DFT results

According to rev-vdW-DF2, the (11-20) surface plane of rhombohedral In5NP2Sb2 (R3m) (4.2 Å film) has an ionization energy of 5.33 eV.
At the HISS+SOC level, a 2D sheet of monoclinic ZrPt4S5Se5 (Cm) (1 layer) (remark: doubtful) shows an ionization energy of 6.50 eV.
According to PBEsol, the (11-20) surface plane of trigonal CsPbTlBr6 (P312) (15.1 Å film) has an ionization energy of 6.58 eV.
At the LDA level, the (110) surface plane of monoclinic Cs2Zn2STe2 (C2/m) (8.2 Å film) shows an ionization energy of 3.94 eV.
According to v2-sregTM, the (010) surface plane of monoclinic AcLaS4 (Cm) (10.3 Å film) has an ionization energy of 4.83 eV.
At the TASK level, a (110) surface slab of SrCaSn (about 11 Å thick, with Mg for the outermost Ca) shows an ionization energy of 3.25 eV.
According to HISS, the (010) surface plane of monoclinic Mn2TiSe4 (Cm) (7.0 Å film) has an ionization energy of 6.11 eV.
According to PBEsol, the (100) surface plane of tetragonal Mg2SnSiAs4 (I-4) (12.0 Å film) has an ionization energy of 4.99 eV.
At the r²SCAN level, the (10-10) surface plane of trigonal Cs3ClBr2 (P-3m1) (17.4 Å film) shows an ionization energy of 4.92 eV.
According to rMS-RPBEl, the (001) surface of Ag2SeO4 (Fddd) (15.7 Å film) has an ionization energy of 6.02 eV.
According to HISS, the (110) surface plane of tetragonal Ba3ZnN2O (P4/mmm) (14.4 Å film) has an ionization energy of 3.03 eV.
At the HISS level, the (100) surface plane of orthorhombic Cu2SiSe3 (Imm2) (11.7 Å film) shows an ionization energy of 6.07 eV.
At the HSEsol level, a 2D sheet of InGa3Se3S shows an ionization energy of 6.49 eV.
According to rVV10, a sheet of HgSe (Pnma) (2 layers) has an ionization energy of 5.26 eV. In the lab, HgSe (F-43m) shows an ionisation energy of 5.8 eV (photoelectric threshold).
According to PBEsol+SOC, the (110) surface plane of orthorhombic BaAg2SiSe2Te2 (Fmm2) (14.5 Å film) has an ionization energy of 4.99 eV.
At the r²SCAN level, the (11-20) surface plane of trigonal ordered Sc0.5Al0.5N (P3m1) (8.3 Å film) shows an ionization energy of 4.61 eV.
According to HSE06, the (11-20) surface plane of trigonal ordered In0.75Al0.25Sb (P3m1) (6.8 Å film) has an ionization energy of 5.32 eV.
According to r2SCAN+D3(BJ)-ATM, the (100) surface of Cd2OSe (Cmc21) (9.3 Å film) has an ionization energy of 5.70 eV.
According to r2SCAN+rVV10, the (110) surface of TaNO (I41md) (9.7 Å film) has an ionization energy of 6.56 eV.
At the LDA level, a 2D sheet of triclinic Sb2S3 (P-1) (2 layers) shows an ionization energy of 5.68 eV.
At the HSE06 level, the (010) surface plane of monoclinic ordered Rb0.2Na0.8I (C2/m) (6.9 Å film) shows an ionization energy of 5.94 eV.
According to r²SCAN, a 2D sheet of rhombohedral GeBi2S4 (R-3m) (2 layers) has an ionization energy of 6.14 eV.
According to PBEsol, the (010) surface of BaMgF4 (Cmcm) (21.6 Å film) has an ionization energy of 8.32 eV.
According to HSE06, a (11-20) surface slab of Rb4BeP2 (about 9 Å thick (on the ordered crystal's own axes), with Sn for the outermost Be) has an ionization energy of 2.92 eV.
At the r2SCAN+D3(BJ) level, a 2D sheet of orthorhombic LiZnCl3 (Cmc2_1) (3 layers) shows an ionization energy of 8.11 eV.
According to PBEsol, the (100) surface plane of tetragonal RbLi2F3 (I4/mmm) (5.8 Å film) has an ionization energy of 6.76 eV.
According to sX-LDA, a sheet of InSb3S6 (Cmc21) (2 layers) has an ionization energy of 6.35 eV.
According to r²SCAN, the (100) surface plane of tetragonal AgCd2AlO4 (I-42m) (12.6 Å film) has an ionization energy of 6.74 eV.
At the HSE06 level, the (001) surface plane of orthorhombic KGaH2 (Cmcm) (4.5 Å film) shows an ionization energy of 3.46 eV.
At the HSE06 level, the (11-20) surface of SrPdF6 (R-3m) (3.6 Å film) shows an ionization energy of 9.90 eV.
According to PBEsol, the (100) surface plane of tetragonal Cs4RuO4 (I4/m) (17.0 Å film) (remark: not the ground state) has an ionization energy of 1.38 eV.
At the r2SCAN+D4 level, the (110) surface of LaSO (Cmce) (10.7 Å film) shows an ionization energy of 3.81 eV.